crystal  symmetry  system  theory  E_surf [J/m2]
orthorhombic Ni2Si  -  (010)-oriented surface, film thickness 3.7 Å  PET-OMat-S (machine-learned potential)  1.92
KTiSe2  R3m, #160  (11-20)-oriented surface, film thickness 3.7 Å  MACE-MPA-0 (machine-learned potential)  0.16